First-principles data

- AgLi (I4_1/amd), (001) surface, 9.1 Å thin film: PBE+D4 work function φ 3.34 eV
- CoFeTe2, Cu replacing Fe in a sheet, +0.75% in-plane biaxial strain, 11.1% Cu doping: PBEsol (remark: doubtful: the cells may be in different spin or electronic states, so their differences needn't come from the stated change) work function φ 4.16 eV
- Nb2CN (P3m1), (11-20) surface, 6.5 Å thin film: PBE work function φ 3.76 eV
- CoNiGeSi (P21/m), (010) surface, 8.1 Å film: PBEsol work function φ 4.66 eV
- epsilon-SnCu3 (Pmmn), (100) surface, 6.4 Å thin film: PBE work function φ 4.45 eV
- Cr2In (I4/mmm), (101) surface, 8.6 Å film: PBEsol work function φ 3.77 eV
- palladium, (311) surface slab, thickness of about 10 Å, with substitution of the outermost Pd by Co: LDA work function φ 4.94 eV
- hafnium (Fm-3m), (110) surface, 18.7 Å thin film: rSCAN work function φ 3.38 eV [measured: Hf (hcp, P63/mmc): work function 3.6 eV (polycrystal)]
- NbTa5C3N3 (Amm2), (010) surface, 9.1 Å thin film: r2SCAN work function φ 4.38 eV
- Sn8CuAu (C222), (010) surface, 5.9 Å thin film: RPBE work function φ 3.58 eV
- SnMg2SiN4 (I-4), (100) surface, 7.1 Å thin film: PBE work function φ 5.39 eV
- Ta2ZrC3 (P-3m1), (10-10) surface, 5.6 Å thin film: PBE work function φ 4.50 eV